* aluminum diffusion along the CSL heterointerface of Rh(111) and β-phase Si3N4(0001), 25:3 supercell match, relative rotation 30°, with the strain (2% and 2%) applied to Si3N4: RPBE (remark: the same calculation in r2SCAN missed its lab check; an idealized interface) energy of the substitutional Al above the most stable state of Al there 0.00 eV, energy of the pair of substitutional Al and a vacancy on Rh sites above the most stable state of Al there 0.72 eV, energy of the Al interstitial or interstitialcy above the most stable state of Al there 1.13 eV
* Al diffusion along the Σ3 (112)[1-10] symmetric tilt grain boundary in fcc Ir: DFT-PBEsol (remark: the same calculation in r2SCAN missed its lab check) energy of the substitutional Al above the most stable state of Al there 0.00 eV, energy of the pair of substitutional Al and a vacancy on Ir sites above the most stable state of Al there 1.64 eV, energy of the Al interstitial or interstitialcy above the most stable state of Al there 2.38 eV